Computed values

(101)-oriented α-cristobalite SiO$_{2}$ with 4.9 single surface silanol groups per square nanometer, etch step (*NH)2(*O)SiF + HCl(g) → (*NH)2SiClF + *OH (HCl breaking the Si-O back bond; NH in place of two of the site's O neighbours), 1.63 nm² supercell by r2SCAN+rVV10 -> new Si-Cl bond length in the product 2.07 Å, new O-H bond length in the product 0.97 Å
bare Si(100) with tilted surface dimers in a p(2×2) arrangement, etch step (*Si)2(*SiCl)SiCl → (*Si)2SiCl2 + *Si (Cl moving from its neighbour; once the site has reacted with 1 Cl2), surface unit cell of 1.18 nm² by r2SCAN+rVV10 (remark: the product is barely a minimum) -> new Si–Cl bond length in the product 2.13 Å